First-principles data

C(0001) (graphite), one impact of a neutral 42 eV Ar atom, incident along the normal, on a line that passes 0.08 Å from C at the top and 1.36 Å from C at the top, slab at 0 K, at the moment of the greatest force on the projectile; PBEsol on r2SCAN geometries (remark: not checked against measurements; one trajectory, not a mean); PE vs. resting slab + distant projectile 19.05 eV
uncovered Pt(111) substrate, one impact of a neutral 6.8 eV Xe atom, θi = 30° from the normal, impact parameters b1 = 0.85 Å and b2 = 1.93 Å (both top-layer Pt), Ts = 0 K, at F_max on the projectile; r2SCAN meta-GGA (remark: not checked against measurements; one trajectory, not a mean); PE vs. resting slab + distant projectile 3.88 eV
rearranged form of amorphous SiO2 with F, one impact of a neutral 35 eV Ar atom, incident along the normal, aimed at a point 0.1 Å from the middle of the widest gap between the top atoms, on a line that passes 1.84 Å from F 0.5 Å below the top and 1.56 Å from O 1.2 Å below the top, slab at 0 K, at the moment of the greatest force on the projectile; PBEsol on r2SCAN geometries (remark: not checked against measurements; one trajectory, not a mean; a learned potential made the glass); PE vs. resting slab + distant projectile 15.96 eV
uncovered W(100) substrate, one impact of a neutral 25 eV He atom, incident along the normal, on a line that passes 0.81 Å from W at the top and 1.67 Å from W 1.5 Å below the top, slab at 0 K, at the moment of the greatest force on the projectile; RPBE on r2SCAN geometries (remark: not checked against measurements; one trajectory, not a mean); PE vs. resting slab + distant projectile 22.17 eV
Br-passivated 2×1 Si(100) surface with each dimer atom capped by a single Br, one impact of a neutral 50 eV Ar atom, incident along the normal, aimed at a point 0.1 Å from the highest atom, which is Br, on a line that passes 0.10 Å from Br 2.1 Å above the top and 0.70 Å from Si at the top, slab at 0 K, at the moment of the greatest force on the projectile; r2SCAN+rVV10 on r2SCAN geometries (remark: not checked against measurements; one trajectory, not a mean); PE vs. resting slab + distant projectile 34.82 eV
bare monoclinic HfO2(-111), one impact of a neutral 15 eV Ar atom, incident along the normal, aimed at a point 0.1 Å from the highest Hf atom, on a line that passes 1.69 Å from O at the top and 0.10 Å from Hf 0.9 Å below the top, slab at 0 K, at the moment of the greatest force on the projectile; r2SCAN meta-GGA (remark: not checked against measurements; one trajectory, not a mean); PE vs. resting slab + distant projectile 12.52 eV